[LAK on r²SCAN geometries] amorphous In-Ga-Zn-O (In:Ga:Zn = 3:2:1), O atom (bonded to 3 In and 1 Ga at 1.87 to 2.30 Å), no defects, quench #4 (remark: such values missed their lab check; a learned potential made the glass): ¹⁷O QCC (C_Q) = 2.51 MHz
[LAK on r²SCAN geometries] amorphous In-Ga oxide (In:Ga = 2:1), O atom (bonded to 3 In; 2.76 Å from the defect) at interstitial H (charge -1; as H on metal; nearest metals In at 1.7 Å, In at 2.7 Å, In at 2.9 Å, In at 3.3 Å and In at 3.4 Å) (remark: such values missed their lab check; a learned potential made the glass; usually not the lowest form at this charge; includes a lasting rearrangement of the glass): ¹⁷O QCC (C_Q) = 4.19 MHz